| Formula | Space group | Theory | Result |
|---|---|---|---|
| Mn7Sb(PO4)12 | P1 | r2SCAN+U | NN P–O separation 1.51 Å; NN Mn–O separation 1.85 Å; NN Sb–O separation 1.93 Å |
| La3Mg2In3 | Immm | r2SCAN | NN Mg–In separation 3.01 Å; NN La–Mg separation 3.31 Å; NN La–In separation 3.41 Å |
| C<sub>11</sub>H<sub>10</sub>N<sub>2</sub>O<sub>3</sub>S | P-1, No. 2 | r2SCAN+rVV10 | NN H–N separation 1.01 Å; NN C–H separation 1.08 Å; NN C–O separation 1.23 Å; NN C–N separation 1.32 Å; shortest C–C bond length 1.36 Å; NN C–S separation 1.76 Å |
| K<sub>4</sub>YNp<sub>3</sub>O<sub>12</sub> | Im-3m, No. 229 | r2SCAN | NN Np–O separation 2.00 Å; NN Y–O separation 2.26 Å; NN K–O separation 3.01 Å |
| C<sub>16</sub>H<sub>28</sub>N<sub>2</sub>O<sub>4</sub> | P-1, No. 2 | r2SCAN+rVV10 | NN H–O separation 1.02 Å; NN C–H separation 1.08 Å; NN C–O separation 1.36 Å; NN C–N separation 1.46 Å |
| Y<sub>3</sub>Pd<sub>2</sub>Ga<sub>4</sub> | C2/m, No. 12 | r2SCAN | NN Pd–Ga separation 2.57 Å; NN Y–Ga separation 2.96 Å; NN Y–Pd separation 2.97 Å |
| BaCdPuO<sub>5</sub> | C2/c, No. 15 | r2SCAN+U | NN Pu–O separation 1.95 Å; NN Cd–O separation 2.13 Å; NN Ba–O separation 2.71 Å |
| Al<sub>4</sub>Si | I4/m, No. 87 | r2SCAN | NN Al–Si separation 2.78 Å |
| Sc2Zr4Ga3N3 | C2/c | r2SCAN | NN Sc–N separation 2.23 Å; NN Zr–N separation 2.25 Å; NN Zr–Ga separation 2.92 Å |
| Mo<sub>3</sub>Fe<sub>3</sub>C | Fd-3m, No. 227 | r2SCAN | NN Mo–C separation 2.12 Å; shortest Fe–Fe bond length 2.41 Å |
| Sc5CoGa4 | P4/mmm | r2SCAN | NN Sc–Co separation 2.75 Å; NN Sc–Ga separation 2.87 Å |
| Cs2Ce2Se5 | Cmce | r2SCAN+rVV10 | NN Ce–Se separation 2.85 Å; NN Cs–Se separation 3.57 Å |